DFT results

PBE, from the optical spectrum predicts that hexagonal BaCd3In2 (P6/mmm) (wavelength: 633, thickness: 10) has a plasma energy of the free electrons of 5.28 eV.

r2SCAN, from the optical spectrum gives rhombohedral Sn2TaS2 (R3m) a plasma energy of the free electrons of 5.48 eV.

r2SCAN, from the optical spectrum predicts that orthorhombic Li9Cu4Cl7 (Cmmm) has a plasma energy of the free electrons of 2.98 eV.

r2SCAN, from the optical spectrum gives rhombohedral Pd3Si (R-3c) a plasma energy of the free electrons of 2.19 eV.

r2SCAN+rVV10, from the optical spectrum predicts that tetragonal LiTl3Bi (I4mm) has a plasma energy of the free electrons of 5.72 eV.

r2SCAN+rVV10, from the optical spectrum predicts that cubic In3Te (Pm-3m) has a plasma energy of the free electrons of 5.48 eV.

r2SCAN+rVV10, from the optical spectrum gives hexagonal PbZrCl2 (P-6m2) a plasma energy of the free electrons of 4.96 eV.

r2SCAN+rVV10, from the optical spectrum predicts that trigonal Ba5Au4Te3 (P-3m1) has a plasma energy of the free electrons of 1.66 eV.

r2SCAN, from the optical spectrum predicts that hexagonal In3Nb2MoS6 (P-62m) (wavelength: 633, thickness: 10) has a plasma energy of the free electrons of 3.60 eV.

PBE, from the optical spectrum gives trigonal Na2AuC6 (P-3m1) (wavelength: 633, thickness: 10) a plasma energy of the free electrons of 4.02 eV.

r2SCAN, from the optical spectrum predicts that cubic PdAl (P213) has a plasma energy of the free electrons of 4.24 eV.

r2SCAN, from the optical spectrum predicts that SrAlB4 (P6/mmm) has a plasma energy of the free electrons of 4.75 eV.

PBEsol, from the optical spectrum predicts that tetragonal LiPd2H (I4/mmm) (wavelength: 633, thickness: 10) has a plasma energy of the free electrons of 6.70 eV.

r2SCAN, from the optical spectrum gives BaMo3N6 (P6322) a plasma energy of the free electrons of 2.77 eV.

r2SCAN+rVV10, from the optical spectrum gives tetragonal BaPdBi2 (P4/nmm) a plasma energy of the free electrons of 4.64 eV.

r2SCAN, from the optical spectrum gives FrHg2 (Imma) a plasma energy of the free electrons of 2.96 eV.